Computed values

| compound | space group | theory | bulk elastic modulus [GPa] |
|---|---|---|---|
| monoclinic RhAs2 | No. 14 | DFT (r2SCAN) | 147 |
| cubic Mg3CdS4 | No. 215 | r²SCAN+rVV10 | 61 |
| tetragonal Cu2MgSnSe4 | No. 121 | r²SCAN+rVV10 | 62 |
| Ir5Sn7 | I4mm | DFT (r2SCAN) | 156 |
| tetragonal EuCo9Si2 | No. 141 | DFT (r2SCAN) | 143 |
| RbNa2ScCl6 | C2 | r²SCAN+rVV10 | 15 |
| triclinic Cu2Mg(PO4)2 | No. 1 | r²SCAN+U | 94 |
| K4BeAs2 | R-3m | r²SCAN+rVV10 | 18 |